| Formula | Symmetry | System | Method | Remark | Result |
|---|---|---|---|---|---|
| monoclinic CdZn$_7$S$_6$Te$_2$ | Cm | - | DSH | - | calculated largest energy gap near the Fermi level 2.180 eV; calculated E$_{LUMO}$ − E$_{HOMO}$ 2.180 eV |
| orthorhombic WMoIrAg intermetallic | Pmm2 | - | GGA-PBEsol | - | average DOS within approximately ±0.4 eV of the Fermi level 0.731 states/eV per atom |
| tetragonal HfZr$_2$Ga$_2$ intermetallic | P4/mbm | Sn$_{\mathrm{Ga}}$ defect, 1 in 12 | r²SCAN+SOC | - | average DOS within approximately ±0.4 eV of the Fermi level 0.934 states/eV per atom |
| tetragonal Hf$_3$RhCo$_2$ intermetallic | P4/mmm | (101) surface, 11.9 Å film | N12 | - | calculated bandgap energy 0.0 eV |
| orthorhombic BaCaZnSb$_2$ (barium calcium zinc antimonide) | Cmc2$_1$ | - | r²SCAN | - | calculated largest energy gap near the Fermi level 0.412 eV; calculated E$_{LUMO}$ − E$_{HOMO}$ 0.412 eV |
| rhombohedral In$_5$NP$_2$Sb$_2$(11$\bar{2}$0) surface | R3m | 8.4 Å film | rev-vdW-DF2 | - | ionization potential 5.0 eV |
| Ba2VSe4 | P21/m | - | r²SCAN | - | mass density 4.908 g/cm³; average nearest-neighbour interatomic distance 2.603 Å; lattice parameter along the a axis 7.095 Å; lattice parameter b 6.954 Å; c 9.304 Å; lattice angle β of the conventional cell 109.0 ° |
| cubic ZrIrCoZn intermetallic | F$\bar{4}$3m | (110) surface, 8.7 Å film | HISS+SOC | - | calculated bandgap energy 0.0 eV |
| monoclinic Ti$_3$ZnAl intermetallic | C2/c | - | GGA-PBEsol | - | average DOS within approximately ±0.4 eV of the Fermi level 0.955 states/eV per atom |
| CrIr5 | - | (10-10) film, about 12 Å thick ({11-20} on the underlying hexagonal axes), with Ni for the outermost Ir | r²SCAN | doubtful: the cells may be in different spin or electronic states, so their differences needn't come from the stated change | magnetization M 0.5 μB per atom |
| orthorhombic Pd$_{14}$ZnAs (palladium zinc arsenide) | Amm2 | Zn$_{\mathrm{Pd}}^{0}$ defect (site 1 of 7), 32-atom cell | optB88-vdW | - | average DOS within approximately ±0.4 eV of the Fermi level 1.031 states/eV per atom |
| beta-KP$_2$SbSe$_6$ | P2$_1$ | Ba$_{\mathrm{K}}$ defect, 1 in 4 | PBE0 | doubtful | calculated largest energy gap near the Fermi level 1.569 eV |